Calculated properties

We ran DFT-r2SCAN on an O atom (bonded to 2 Ga and 1 Zn; to 1 In and 2 Ga without the defect; 2.56 Å from the defect) at an O vacancy holding two H (charge 0; as two H on metals; the missing O was bonded to 2 In and 1 Ga; nearest metals In at 2.0 Å, Ga at 2.0 Å, In at 2.9 Å, Ga at 3.6 Å and Ga at 3.9 Å) in glassy InGaZnO<sub>4</sub> (remark: such values missed their lab check; a learned potential made the glass; includes a lasting rearrangement of the glass) and found that its quadrupole coupling C_Q of ¹⁷O is 5.53 MHz and its field-gradient asymmetry η is 0.70.